Task: estimate the BLYP result for SrTl₂MoWO₈ (R3m).
Answer: hole conductivity effective mass (directional harmonic mean) 1.338 m₀